Calculated properties

Q: What does r2SCAN meta-GGA give for AgPt$_{3}$B (#191)?
A: The volume per atom is 15 A^3/atom.

Task: estimate the DFT (PBE) result for HgMg$_{2}$STe$_{2}$ (#156) (remark: doubtful: the gap is so narrow that the bands may be inverted).
Answer: electron effective mass m* 0.06 mₑ

Task: estimate the r2SCAN meta-GGA result for 1T-palladium ditelluride.
Answer: lattice parameter a 4.066 Å, c 5.252 Å, density ρ 7.987 g/cm3, average distance from each atom to its closest neighbor 2.720 Å, minimum distance from Te to its nearest neighbors 2.720 Å and d$_{max}$ from Te to its first coordination shell 2.720 Å
In experiments on PdTe2 (P-3m1), a = 4.037, c = 5.132 Å (merenskyite) and the density is 8.29 g/cm³ (CdI2 type, polycrystal).

Q: What does PBEsol+U give for BaCaCr2O6 (P4/mmm) (spins alternating (001) planes)?
A: The magnetic moment per atom is 0.0 μB/atom.